- rhombohedral neodymium aluminum borate: HSE06 (remark: 4f levels left out) calculated band-gap energy 7.16 eV